Computed values

the gas-phase protolysis Hf(CH3O)Cl3 + CH3OH → Hf(CH3O)2Cl2 + HCl by ωB97X-D3(BJ) => activation entropy at 298 K and 1 bar (from separated reactants, singlet path) -155.4 J/(mol K), zero-point contribution to the activation enthalpy (from separated reactants, singlet path) -7.9 kJ/mol
the gas-phase oxidative addition MoCl4 + Cl2 → MoCl6 by ωB97X-D3(BJ) => activation entropy at 298 K and 1 bar (from separated reactants, triplet path) -149.8 J/(mol K), zero-point contribution to the activation enthalpy (from separated reactants, triplet path) 2.5 kJ/mol
the gas-phase protolysis SiH2Cl2 + CH3CH2OH → SiHCl2OCH2CH3 + H2 by ωB97X-D3(BJ) => activation entropy at 298 K and 1 bar (from separated reactants, singlet path) -171.4 J/(mol K), zero-point contribution to the activation enthalpy (from separated reactants, singlet path) -5.1 kJ/mol
the gas-phase protolysis W(OH)2Cl3 + H2O → W(OH)3Cl2 + HCl by ωB97X-D3(BJ) => activation entropy at 298 K and 1 bar (from separated reactants, doublet path) -159.5 J/(mol K), zero-point contribution to the activation enthalpy (from separated reactants, doublet path) -0.4 kJ/mol
gas-phase reaction BBr₃ + HN(CH₃)₂ → BBr₂N(CH₃)₂ + HBr by ωB97X-D3(BJ) => activation entropy at 298 K and 1 bar (from separated reactants, singlet path) -169.7 J/(mol K), zero-point contribution to the activation enthalpy (from separated reactants, singlet path) -0.3 kJ/mol
gas-phase protolysis TaH3Cp2 + N2H4 → TaH2(NH2NH)Cp2 + H2 by ωB97X-D3(BJ) => activation entropy at 298 K and 1 bar (from separated reactants, singlet path) -167.1 J/(mol K), zero-point contribution to the activation enthalpy (from separated reactants, singlet path) 0.5 kJ/mol
abstraction reaction B(CH₃)₃ + OH → B(CH₂)(CH₃)₂ + H₂O in the gas phase by ωB97X-D3(BJ) => activation entropy at 298 K and 1 bar (from separated reactants, doublet path) -117.0 J/(mol K), zero-point contribution to the activation enthalpy (from separated reactants, doublet path) -2.9 kJ/mol
the gas-phase reaction TiCl3(OtBu) → TiCl3(OH) + Me2C=CH2 by PBE0-D3(BJ) (remark: not checked against measurements) => activation entropy at 298 K and 1 bar (one step) 16 J/(mol K)
gas-phase oxidative addition Ru(cod)(CO)₂ + CH₃OH → RuH(CH₃O)(cod)(CO)₂, cod: 1,5-cyclooctadiene by ωB97X-D3(BJ) => activation entropy at 298 K and 1 bar (from separated reactants, singlet path) -184.3 J/(mol K), zero-point contribution to the activation enthalpy (from separated reactants, singlet path) -4.6 kJ/mol
gas-phase protolysis Ru(CH2CHCH2)2(cod) + CH3OH → Ru(CH2CHCH2)(CH3O)(cod) + CH3CHCH2, cod: 1,5-cyclooctadiene by ωB97X-D3(BJ) => activation entropy at 298 K and 1 bar (from separated reactants, singlet path) -166.4 J/(mol K), zero-point contribution to the activation enthalpy (from separated reactants, singlet path) -7.8 kJ/mol
gas-phase reaction of TaCl₅ with CH₃C(O)OH to form Ta(CH₃C(O)O)Cl₄ by proton transfer and HCl elimination by ωB97X-D3(BJ) => activation entropy at 298 K and 1 bar (from separated reactants, singlet path) -153.7 J/(mol K), zero-point contribution to the activation enthalpy (from separated reactants, singlet path) -8.0 kJ/mol
bimolecular gas-phase O-transfer step from Ru(CO)₃ + N₂O to RuO(CO)₃ + N₂ by ωB97X-D3(BJ) (remark: spin-contaminated) => activation entropy at 298 K and 1 bar (from separated reactants, singlet path) -150.8 J/(mol K), zero-point contribution to the activation enthalpy (from separated reactants, singlet path) -5.2 kJ/mol
vapor-phase oxidative addition (OA) step Pt(CH₃)₂(CO)₂ + SiH₂Cl₂ → PtH(SiHCl₂)(CH₃)₂(CO)₂ by ωB97X-D3(BJ) => activation entropy at 298 K and 1 bar (from separated reactants, singlet path) -181.7 J/(mol K), zero-point contribution to the activation enthalpy (from separated reactants, singlet path) 1.9 kJ/mol
the gas-phase oxidative addition RhH(PF3)3 + NH3 → RhH2(NH2)(PF3)3 by ωB97X-D3(BJ) => activation entropy at 298 K and 1 bar (from separated reactants, singlet path) -146.7 J/(mol K), zero-point contribution to the activation enthalpy (from separated reactants, singlet path) -2.6 kJ/mol
gas-phase ligand-exchange reaction Ga(CH₃)₃ + SiF₄ → Ga(CH₃)₂F + SiF₃CH₃ by ωB97X-D3(BJ) => activation entropy at 298 K and 1 bar (from separated reactants, singlet path) -173.7 J/(mol K), zero-point contribution to the activation enthalpy (from separated reactants, singlet path) 7.6 kJ/mol
gas-phase reaction Ni(tmeda)Cl₂ + Cl → Ni(CH₃N(CH₃)CH₂CHN(CH₃)CH₃)Cl₂ + HCl, tmeda: tetramethylethylenediamine by ωB97X-D3(BJ) (remark: spin-contaminated) => activation entropy at 298 K and 1 bar (from separated reactants, doublet path) -119.4 J/(mol K), zero-point contribution to the activation enthalpy (from separated reactants, doublet path) -18.2 kJ/mol
Sb(N(CH₃)₂)3(g) + N₂H₄(g) → Sb(N(CH₃)₂)2(NH₂NH)(g) + HN(CH₃)₂(g) by ωB97X-D3(BJ) => activation entropy at 298 K and 1 bar (from separated reactants, singlet path) -180.9 J/(mol K), zero-point contribution to the activation enthalpy (from separated reactants, singlet path) -4.2 kJ/mol
the gas-phase ligand exchange CoCl2 + Si2H6 → CoHCl + SiH3SiH2Cl by ωB97X-D3(BJ) => activation entropy at 298 K and 1 bar (from separated reactants, quartet path) -149.6 J/(mol K), zero-point contribution to the activation enthalpy (from separated reactants, quartet path) 4.8 kJ/mol
the gas-phase protolysis Rh(EtCp)(CO)2 + PH3 → Rh(PH2)(CO)2 + EtCpH, EtCpH: 1-ethylcyclopentadiene by ωB97X-D3(BJ) => activation entropy at 298 K and 1 bar (from separated reactants, singlet path) -157.7 J/(mol K), zero-point contribution to the activation enthalpy (from separated reactants, singlet path) -2.7 kJ/mol